Calculated properties

According to DFT-HSE06, IrNbSi in F$\bar{4}$3m has a m$_e$* of 0.24 mₑ. According to DFT-HSE06, Hg$_2$Zn$_3$Te$_5$ in R3m has a m$_e$* of 0.07 mₑ. According to DFT-PBEsol, Cs3KH4 in Pm-3m has a m$_e$* of 0.51 mₑ. According to MVS, YNbO4 in Cmmm has a m$_e$* of 0.90 mₑ. According to DFT-PBEsol, CaLi$_4$As$_2$ in R$\bar{3}$m has a m$_e$* of 0.38 mₑ. According to SCAN+rVV10, TiSiC2 in R3m has a m$_e$* of 0.82 mₑ. According to SOGGA, LaAcK$_2$Se$_4$ in P2/m (remark: doubtful) has a m$_e$* of 0.57 mₑ. At the DFT-r2SCAN level, CaSrSbI in R3m shows a m$_e$* of 0.41 mₑ. At the mTASK level, AlGa$_4$P$_5$ in I$\bar{4}$ (remark: doubtful) shows a m$_e$* of 0.31 mₑ. At the DFT-PBEsol level, Ti$_2$SnPb$_3$O$_9$ in P4mm (remark: doubtful: it relaxed to a cell whose proportions differ from the given one's by over 8%) shows a m$_e$* of 0.79 mₑ. At the DFT-HSE06 level, Ta$_4$BiIn$_3$O$_{16}$ in P1 shows a m$_e$* of 1.25 mₑ. At the optPBE-vdW level, LiTiRuSb in F-43m shows a m$_e$* of 0.90 mₑ. At the TASK level, HgCaSrF$_6$ in Imm2 shows a m$_e$* of 1.02 mₑ. According to r2SCAN+D4, Cu$_2$TeI$_6$ in R$\bar{3}$ has a m$_e$* of 0.50 mₑ. At the HISS+SOC level, HgCd2Zn3Te6 in P3m1 shows a m$_e$* of 0.10 mₑ. According to DFT-r2SCAN, Zn$_3$CdSSe$_3$ in Cm has a m$_e$* of 0.13 mₑ. According to DFT-PBEsol, LuScSi2O7 in C2 has a m$_e$* of 2.08 mₑ. At the DFT (LDA) level, MgCN2 in R-3m shows a m$_e$* of 0.88 mₑ. According to mTASK, Cs2KYNb2O8 in P3m1 has a m$_e$* of 1.17 mₑ. According to r2SCAN+D3(BJ), SbAs3S2Se4 in Cm has a m$_e$* of 0.31 mₑ. According to DFT-PBEsol, Zn$_2$Ge$_2$P$_2$SbAs in P1 (remark: doubtful) has a m$_e$* of 0.05 mₑ. At the DFT-r2SCAN level, BiCs$_2$OF$_5$ in I4mm shows a m$_e$* of 1.28 mₑ. According to DFT-HSE06, InRuSr$_2$O$_6$ in Fm$\bar{3}$m (remark: not the ground state) has a m$_e$* of 1.59 mₑ. At the r2SCAN+D3(BJ) level, Zn$_2$YSbO$_6$ in R3 shows a m$_e$* of 0.33 mₑ.